Calculated properties

PBEsol gives a (010)-oriented MgHg$_4$STe$_4$ surface [#44] (9.1 Å film) a surface energy of 0.20 J/m2.
r2SCAN gives a (11$\bar{2}$0)-oriented SrIrGaO$_6$ surface [#149] (7.7 Å film) a surface energy of 0.76 J/m2.